[r2SCAN] Σ53 (6-41)[11-2] symmetric tilt grain boundary in fcc Ir: shortest Ir–Ir interatomic distance = 2.49 angstrom